DFT results

- hexagonal zinc telluride (ZnTe) in P6_422, #181: GW (G0W0@r2SCAN) calculated width of the largest electronic gap close to E_F 1.437 eV, calculated HOMO-LUMO energy gap ΔE_HL 1.437 eV; vs observed: ZnTe (cubic, F-43m): band gap = 2.26 eV (300 K)
- MnBiSe2Br, (001) film, about 13 Å thick, with Sb for the outermost Bi: LDA largest local magnetic moment (spin contribution) 4.152 μ_B
- monoclinic HfSeTe in P2_1/m, #11, 2D form, 2 layers: HSE06+D3(BJ) calculated minimum direct energy gap 0.623 eV
- monoclinic MoNb2TaAs8 in Pm, #6: PET-OMat-S (machine-learned potential) mean atomic volume 18.2 Å³ per atom